{"compound": "tetragonal Mo3Ru2Cu", "space_group": "P4/mmm", "method": "PET-MAD-S 1.6 (machine-learned potential)", "bulk modulus [GPa]": 222}
{"compound": "rhombohedral ordered Ba0.5Ca0.5Te", "space_group": "R-3m", "method": "PET-OMAD-S (machine-learned potential)", "bulk modulus [GPa]": 34}
{"compound": "tetragonal NbIr4", "space_group": "I4/m", "method": "PET-OMat-S (machine-learned potential)", "bulk modulus [GPa]": 291}
{"compound": "LiNbOsGe", "space_group": "F-43m", "method": "N12", "bulk modulus [GPa]": 202}